DFT results

a parallel bilayer of boron phosphide on WS2 midway between AbA Bc and AbA Ca stacking, sites lettered from the bottom, anions in capitals, strained to a common lattice by rev-vdW-DF2 (remark: not checked against measurements; sensitive to the choice of valence shells) -> energy relative to AbA Bc stacking 27.59 meV per unit cell, interlayer distance between facing atomic planes 3.461 Å